Calculations on zinc-blende GaAs (space group F4̄3m, #216) (uniaxial ε_[110] = +1.6%, ε⊥ = 0) with SevenNet-0 (machine-learned potential) yield an energy relative to the unstrained cell of 1.795 meV/atom and a uniaxial stress, positive in tension of 1.493 GPa.

Calculations on SnGeSc2Sb2S8 (space group C222) (+4.5% biaxial strain in the (001) plane) with DFT-PBEsol yield an energy relative to the unstrained cell of 24.95 meV/atom and a mean in-plane stress, positive in tension of 3.832 GPa.

With MACE-MPA-0 (machine-learned potential), we obtain for GeSiN₂O (space group Cm, #8) (biaxially strained by -1.5% in the (001) plane, cell otherwise fixed) an energy relative to the unstrained cell of 5.579 meV/atom and a mean in-plane stress, positive in tension of -4.533 GPa.

With MACE-MPA-0 (machine-learned potential), we obtain for W₂MoSi₆ (space group C222, #21) (+3% shear, axes [001] and [010]) an energy relative to the unstrained cell of 7.117 meV/atom and a shear stress of 5.611 GPa.

With DFT-PBEsol, we obtain for wurtzite InSb (space group P6₃mc, #186) (+1.5% shear, axes [0001] and [112̄0]) an energy relative to the unstrained cell of 0.385 meV/atom and a shear stress of 0.241 GPa.

Calculations on ordered Cd₀.₂Zn₀.₈Te (space group I4̄m2, #119) (+1% biaxial strain parallel to (001)) with bond-order (force field) yield an energy relative to the unstrained cell of 0.897 meV/atom and a mean in-plane stress, positive in tension of 0.493 GPa.

Calculations on BiSbTe₃ (space group R3m, #160) (uniaxial [112̄0] strain of +0.75%) with PBE+D3(BJ) yield an energy relative to the unstrained cell of 0.290 meV/atom and a uniaxial stress, positive in tension of 0.366 GPa.

Calculations on NbW₃Mo₂ (space group Amm2, #38) (uniaxial [010] strain of +2.25%) with DFT-PBEsol yield an energy relative to the unstrained cell of 8.077 meV/atom and a uniaxial stress, positive in tension of 7.371 GPa.

With MACE-MPA-0 (machine-learned potential), we obtain for ordered In₀.₈Ga₀.₂P₀.₄As₀.₆ (space group Imm2, #44) (+2% biaxial strain parallel to (100)) an energy relative to the unstrained cell of 7.275 meV/atom and a mean in-plane stress, positive in tension of 2.101 GPa.

Calculations on GaAlP2 (space group P3m1) (-1% uniaxial strain along [1-100]) with GFN1-xTB (tight binding) yield an energy relative to the unstrained cell of 0.702 meV/atom and a uniaxial stress, positive in tension of -1.031 GPa.

With DFT-PBE, we obtain for Ba₃HfTi₂O₉ (space group P4/mmm, #123) (uniaxial [001] strain of +1%) an energy relative to the unstrained cell of 0.958 meV/atom and a uniaxial stress, positive in tension of 2.397 GPa.

With PET-OMat-S (machine-learned potential), we obtain for A15 V₃Ga (-1% biaxial strain parallel to (001)) an energy relative to the unstrained cell of -0.052 meV/atom and a mean in-plane stress, positive in tension of -0.123 GPa.

Calculations on ordered CuIn₀.₅Al₀.₅O₂ (space group Imm2, #44) (-2% biaxial strain parallel to (100)) with SevenNet-l3i5+D3(BJ) (machine-learned potential) yield an energy relative to the unstrained cell of 11.44 meV/atom and a mean in-plane stress, positive in tension of -7.868 GPa.

Calculations on ordered Mg₀.₅Cd₀.₅F₂ (space group Cmmm, #65) (biaxially strained by +1% in the (001) plane, cell otherwise fixed) with DFT-PBE yield an energy relative to the unstrained cell of 1.722 meV/atom and a mean in-plane stress, positive in tension of 1.919 GPa.

Calculations on wurtzite Si₀.₅Ge₀.₅ (uniaxial [112̄0] strain of +1.2%) with DFT-PBEsol yield an energy relative to the unstrained cell of 1.364 meV/atom and a uniaxial stress, positive in tension of 1.792 GPa.

With PET-OMat-S (machine-learned potential), we obtain for Hf3TiW8 (space group R3m) (-1.6% uniaxial strain along [0001]) an energy relative to the unstrained cell of 3.887 meV/atom and a uniaxial stress, positive in tension of -4.269 GPa.

With optB88-vdW, we obtain for 1T-HfS2 (space group P-3m1) (+1.12% shear strain between [1-100] and [11-20]) an energy relative to the unstrained cell of 0.513 meV/atom and a shear stress of 0.657 GPa.

With DFT-PBEsol, we obtain for ordered Cd₀.₅Zn₀.₅S₀.₇₅Se₀.₂₅ (space group P3m1, #156) (+1.5% biaxial strain parallel to (0001)) an energy relative to the unstrained cell of 3.410 meV/atom and a mean in-plane stress, positive in tension of 1.585 GPa.

With SevenNet-l3i5 (machine-learned potential), we obtain for Ag₄In (space group P6̄m2, #187) (+1.2% biaxial strain parallel to (0001)) an energy relative to the unstrained cell of 1.456 meV/atom and a mean in-plane stress, positive in tension of 0.967 GPa.

Calculations on ordered Hf₀.₅Zr₀.₅NbO₄ (space group Pmm2, #25) (+0.5% biaxial strain parallel to (001)) with PW91 yield an energy relative to the unstrained cell of 1.032 meV/atom and a mean in-plane stress, positive in tension of 2.630 GPa.

Calculations on Zn₂PBr (space group R3m, #160) (+1% biaxial strain parallel to (0001)) with DFT (LDA) yield an energy relative to the unstrained cell of 1.820 meV/atom and a mean in-plane stress, positive in tension of 1.500 GPa.

With DFT-PBEsol, we obtain for SnSiO4 (space group Cmmm) (+1.5% biaxial strain in the (010) plane, other dimensions held) an energy relative to the unstrained cell of 9.401 meV/atom and a mean in-plane stress, positive in tension of 10.19 GPa.

With optB88-vdW, we obtain for Sn₃PbSe₂Te₂ (space group I4/mmm, #139) (-1.5% biaxial strain parallel to (001)) an energy relative to the unstrained cell of 5.842 meV/atom and a mean in-plane stress, positive in tension of -2.070 GPa.

With GFN1-xTB (tight binding), we obtain for h-BN (space group P63/mmc) (+1.12% shear strain between [1-100] and [11-20]) an energy relative to the unstrained cell of 1.079 meV/atom and a shear stress of 3.380 GPa.

With MACE-MPA-0 (machine-learned potential), we obtain for Cd5HgS6 (space group P3m1) (+3.38% shear strain between [0001] and [11-20]) an energy relative to the unstrained cell of 1.194 meV/atom and a shear stress of 0.427 GPa.

Calculations on SnGeSi2O8 (space group P1) (-1.5% biaxial strain in the (001) plane) with DFT-PBE yield an energy relative to the unstrained cell of 2.021 meV/atom and a mean in-plane stress, positive in tension of -0.954 GPa.

With PET-MAD-S 1.6 (machine-learned potential), we obtain for ordered In₀.₅Ga₀.₅Sb (space group P3m1, #156) (-2% biaxial strain parallel to (101̄0)) an energy relative to the unstrained cell of 7.206 meV/atom and a mean in-plane stress, positive in tension of -1.882 GPa.

With MACE-MPA-0 (machine-learned potential), we obtain for Cs₂LiVS₄ (space group Fddd, #70) (uniaxial ε_[010] = +2.4%, ε⊥ = 0) an energy relative to the unstrained cell of 1.341 meV/atom and a uniaxial stress, positive in tension of 0.531 GPa.

Calculations on Mo2GaC MAX phase (space group P63/mmc) (-2.4% uniaxial strain along [1-100]) with PET-OMat-S (machine-learned potential) yield an energy relative to the unstrained cell of 5.302 meV/atom and a uniaxial stress, positive in tension of -5.359 GPa.

Calculations on Mn₃Ir (space group P6₃/mmc, #194) (biaxially strained by +2.4% in the (101̄0) plane, cell otherwise fixed) with PET-OMAD-S (machine-learned potential) yield an energy relative to the unstrained cell of 26.49 meV/atom and a mean in-plane stress, positive in tension of 14.86 GPa.

With CHGNet 0.3.0 (machine-learned potential), we obtain for TiBiFe₂O₆ (space group R3, #146) (biaxially strained by +3% in the (0001) plane, cell otherwise fixed) an energy relative to the unstrained cell of 19.56 meV/atom and a mean in-plane stress, positive in tension of 8.340 GPa.

With SevenNet-0 (machine-learned potential), we obtain for B20 RuGe (space group P2₁3, #198) (-2% biaxial strain parallel to (111)) an energy relative to the unstrained cell of 5.757 meV/atom and a mean in-plane stress, positive in tension of -3.346 GPa.